Simulation summary

With r2SCAN+U, we obtain for MgMnO2(10-14) surface (R-3m) a surface energy of 0.91 J/m².
With r2SCAN+DMFT at 600 K with no U on the anions, we obtain for Ni2ScIn2SnO8 (C2/m) (double counting: following, bands: r2scan, kelvin: 600, wavelength: 5000) a paramagnet's gap in DMFT's optics of 0.0 eV, a reflectance at 5000 nm by DMFT of 91 %, an absorption coefficient at 5000 nm by DMFT of 23.6 per μm, a weight of the conductivity under 0.5 eV by DMFT, as a share of the bands' of 79 %, a solar absorptance of a flat surface by DMFT of 79 % and a daylight transmittance of a metal's 10 nm film by DMFT of 91 %.
Calculations on CdZnInOF5 (Pc) with r2SCAN+rVV10 yield an electrons' distance to the next band at their edge of 2.35 eV, a holes' least distance to the next band, among the states near their edge of 0.00 eV, a hole mass in the lightest direction of 7.81 mₑ, a hole mass in the heaviest direction of 47.81 mₑ, a distance from the holes' edge to the other spin's of 0.00 eV and a holes' distance to the next band at their edge of 0.03 eV.
With DFT-r2SCAN, we obtain for LaPrFeN2(001) surface (Pnma) a surface energy of 1.19 J/m².
Calculations on 2H-MoSe2 (P63/mmc) with r2SCAN+rVV10 yield a magnetic moment of 0.00 μB per atom.
With DFT-r2SCAN, we obtain for SrCaVMoO6 (P21) (wavelength: 633, thickness: 10) a least plasma energy over polarisations of 0.19 eV, a ratio of the second-greatest to the greatest of the three principal plasma energies of 0.88, a width of the clear window above the lowest plasmon of 1.37 eV, a reflectance at 633 nm of 32 %, a plasmonic quality −ε1/ε2 at 633 nm of 0.66 and a lightness L* of 42.
Calculations on Ru3ZnSi4 (P-4n2) with DFT-HSE06 yield a magnetic moment of 0.00 μB per atom.
Calculations on ordered AlGe0.5Si0.5Te (R3m) with DFT-HSE06 yield a least vertical distance from the electrons' band to the next, near its edge, in HSE06, up to 5 eV of 0.23 eV.